Calculated properties

DFT-HSE06 gives an O vacancy with added 2 H near the interface of amorphous SiO2 on amorphous InGaZnO4 (0.8 Å into the amorphous InGaZnO4 from interface 1) (remark: one site in one model; a lower structure may be missing; the passivant doesn't stay bonded at the defect; includes a wider rearrangement of the stack; an unsure charge correction; its depth differs with its charge; not checked against measurements) a binding energy relative to 2 separated H interstitials 4.1 Å deep in amorphous SiO2 (positive for binding), with the Fermi level at the a-InGaZnO4 VBM of 2.06 eV and an E_bind (>0 if bound) with respect to 2 separate H_i at 4.1 Å inside a-SiO2, E_F at the a-InGaZnO4 conduction-band minimum of 2.06 eV. B2GP-PLYP-D3(BJ)//ωB97X-D3(BJ) gives the gas-phase dissociative electron attachment e⁻ + AlCl2(OSiH3) → AlCl(OSiH3) + Cl⁻ (remark: not checked against measurements) a reaction threshold energy from thermochemistry at 0 K of 1.44 eV. DFT-r2SCAN predicts that an O atom (bonded to 1 In, 1 Ga and 1 Zn; 3.41 Å from the defect) at an O vacancy (charge 0; the missing O was bonded to 1 In, 1 Ga and 2 Zn; nearest metals In at 1.9 Å, Zn at 2.0 Å, Zn at 2.2 Å, Ga at 2.3 Å and Zn at 3.6 Å) in amorphous InGaZnO4 of low density (5.53 g/cm³) (remark: not checked against measurements; a learned potential made the glass; with the core hole its sign may differ) has an initial-state contribution to the O 1s binding energy shift from the average over O atoms in the defect-free film of -0.09 eV and an O 1s binding energy shift without final-state effects, relative to the same atom in the absence of the defect of 0.12 eV. r2SCAN on r2SCAN+rVV10 geometries predicts that a surface O atom (bonded to 3 Mo, and to Hf of the adsorbate; 0.2 Å above the adsorbate-free surface's top heavy atom; one of 2 alike) beside intact adsorbed HfCp(NMe2)3 on half-monolayer (2×1) phase of O in triply coordinated sites on Mo(110) (0.89 nm⁻² coverage) (remark: at best metastable, as a reacted form is lower) has a net Bader charge of the oxygen atom in the ground state of -1.19 e and a Bader charge on core-ionised O, counting the hole's positive charge of -0.80 e.